Calculated properties

formula	system	theory	C–H distance of the forming or breaking bond in the activated complex [Å]	H–Ru distance of the forming or breaking bond in the activated complex [Å]	C–Ru distance of the forming or breaking bond in the activated complex [Å]
clean Ru(0001)	reaction HfCp(NMe2)3 → C11H22HfN3* + H* (by C-H scission; HfCp(NMe2)3 = (cyclopentadienyl)tris(dimethylamido)hafnium) at a full inhibitor layer of acetylacetone (enol) (bound by Hacac → C5H7O2* + ½ H2; 2.5 per nm²), less one molecule per cell,, lateral cell area: 1.57 nm²	r²SCAN+rVV10	1.65	1.77	2.50